Computed values

Task: estimate the DFT-r2SCAN result for ZrMnGe [P-62m].
Answer: site-resolved magnetic moment (Zr) -0.39 μ_B and site-resolved magnetic moment (Mn) 3.50 μ_B